Simulation summary

Formula  Space group  Case  Theory  Result
MoVSn2Se8  No. 10  -  LDA  average volume per atom 22 A^3/atom
Sn3ZnO4  Pmm2  +1% biaxial strain in the (001) plane  PBE0@PBE  calculated direct gap Eg,dir 3.102 eV
HfTiNbVN4  No. 10  -  PET-OMat-S (machine-learned potential)  GH 134.4 GPa; Young's modulus E in the Hill approximation 343.4 GPa; ν_VRH 0.277; aggregate compressional wave velocity VP 7.175 km/s; S-wave velocity of the polycrystalline material 3.983 km/s; elastic-constant Debye temperature TD 604.3 K
wurtzite gallium nitride  -  -2% uniaxial strain along [1-100]  GGA-PBEsol  ΔE vs. the undeformed cell 4.174 meV/atom; uniaxial stress σ (positive in tension) -5.776 GPa
YSc2In2N5  Imm2  +1% biaxial strain in the (001) plane  optB88-vdW  calculated band gap 1.0 eV
Pb2HfNbO6  P4/mmm  -  GGA-PBE  average DOS within approximately ±0.2 eV of the Fermi level 0.383 states/eV per atom
ordered PtGe0.25Si0.75  No. 6  -2.4% uniaxial strain along [100]  GGA-PBEsol  average volume per atom 15 A^3/atom
LiInNCl  No. 160  -  HSE06@PBE  calculated band gap 2.0 eV